DFT results

[HSE06 on r2SCAN+rVV10 geometries] Ce-substituted Pca2₁ Hf0.5Zr0.5O2, 9.38% of cation sites, no applied stress, one quasirandom Zr15Hf14Ce3O64 supercell, single-domain homogeneous reversal, Pbcm-mediated, O crossing from one side of the cation planes to the other (remark: not checked against measurements): polarization switching barrier = 176.9 meV per formula unit